DFT results

r²SCAN predicts that 3C-SiC (space group F-43m, #216) has a ΔE<sub>f</sub> of -0.3 eV per atom. In the lab, it shows a formation enthalpy of -62.7 kJ/mol (3C, 298 K).

r²SCAN+rVV10 with HSE06 band edges predicts that a film of NaI(100) on Li<sub>2</sub>CN<sub>2</sub>(213), coincidence cell 2 has a VBM of NaI relative to Li<sub>2</sub>CN<sub>2</sub> of -0.0573 eV and a CBM of NaI relative to Li<sub>2</sub>CN<sub>2</sub> of -0.507 eV.

r²SCAN+rVV10 with HSE06 band edges predicts that a film of SrF<sub>2</sub>(111) on BaZrO<sub>3</sub>(100), coincidence cell 3 has a VBM of SrF<sub>2</sub> relative to BaZrO<sub>3</sub> of -3.21 eV and a CBM of SrF<sub>2</sub> relative to BaZrO<sub>3</sub> of 1.18 eV.

r²SCAN+rVV10 predicts that RuO<sub>2</sub>(100)/rhombohedral LaAlO<sub>3</sub>(10-14) has a closest atomic contact across the interface of 1.92 angstrom and a dipole potential step across the interface of 0.736 eV.

r²SCAN+rVV10 with HSE06 band edges gives MoP(10-11)/rhombohedral Al<sub>2</sub>O<sub>3</sub>(0001) (remark: this method failed a lab check: a barrier's change between two metals on one substrate) an E<sub>c</sub> − E<sub>F</sub> at the interface of 4.67 eV and an E<sub>F</sub> − E<sub>v</sub> at the interface of 3.53 eV.

r²SCAN+rVV10 predicts that Nb<sub>2</sub>B<sub>3</sub>(010)/rhombohedral Ga<sub>2</sub>O<sub>3</sub>(01-12) (remark: this method failed a lab check: work of separation) has an interface separation energy of 2.81 J/m².

r²SCAN+rVV10 predicts that LaGa<sub>2</sub>(0001)/SrF<sub>2</sub>(111) has a closest atomic contact across the interface of 2.53 angstrom and a dipole potential step across the interface of 1.80 eV.

r²SCAN+rVV10 with HSE06 band edges predicts that Fm-3m Xe(100) on P42/mnm FeGa3(001) has a VBM of Xe relative to FeGa<sub>3</sub> of -3.55 eV and a CBM of Xe relative to FeGa<sub>3</sub> of 2.50 eV.